Computed values

InF3(01-12) surface, reaction In* + 3 F* + DME(g) → In vacancy + InF3(DME)(g) (DME = 1,2-dimethoxyethane) at a top In atom (originally bonded to 6 F), 1.17 nm² supercell by RPBE//r2SCAN+rVV10 (remark: not checked against measurements) => overall reaction energy per atom removed 2.46 eV
HfF4(-111) surface, reaction Hf* + 4 F* + H2(g) → Hf vacancy + HfHF3(g) + HF(g) at a top Hf atom (originally bonded to 6 F), 1.78 nm² supercell by r2SCAN+rVV10 (remark: this method missed its lab check on which materials etch) => overall reaction energy per atom removed 5.12 eV
fluorinated (111) surface of cubic bixbyite In2O3, 3.4 F atoms/nm², reaction In* + 3 F* + 3 iPrOH(g) → In vacancy + In(OiPr)3(g) + 3 HF(g) at a top In atom (originally bonded to 3 O and 3 F), 1.78 nm² supercell by rev-vdW-DF2//r2SCAN+rVV10 (remark: r2SCAN+rVV10 missed its lab check on which materials etch) => overall reaction energy per atom removed 6.23 eV
NiO bulk [Fm-3m], etch reaction NiO(s) + 2 Htfac(g) → Ni(tfac)2(g) + H2O(g) (tfac = trifluoroacetylacetonate) by r2SCAN+rVV10 (remark: another spin state is close in energy) => overall reaction energy per atom removed 0.33 eV
ZnF2(101) surface, reaction Zn* + 2 F* + Hhfac(g) → Zn vacancy + ZnF(hfac)(g) + HF(g) at a top Zn atom (originally bonded to 5 F), 1.32 nm² supercell by rev-vdW-DF2//r2SCAN+rVV10 (remark: r2SCAN+rVV10 missed its lab check on which materials etch) => overall reaction energy per atom removed 2.64 eV
MnCl2 bulk [R-3m], etch reaction MnCl2(s) + 2 CH3OH(g) → Mn(OCH3)2(g) + 2 HCl(g) by r2SCAN+rVV10 => overall reaction energy per atom removed 4.06 eV
LaCl3 bulk [P63/m], etch reaction LaCl3(s) + 3 C2H6(g) → La(C2H5)3(g) + 3 HCl(g) by ωB97M-V//r2SCAN+rVV10 (remark: only r2SCAN+rVV10 has a lab check's verdict) => overall reaction energy per atom removed 12.02 eV
GaF3(01-12) at its fivefold site, reaction Ga* + 3 F* + 2 N2H4(g) → Ga vacancy + GaF3(N2H4)2(g) at a top Ga atom (originally bonded to 5 F), 2.01 nm² cell by r2SCAN+rVV10 (remark: not checked against measurements) => overall reaction energy per atom removed 1.80 eV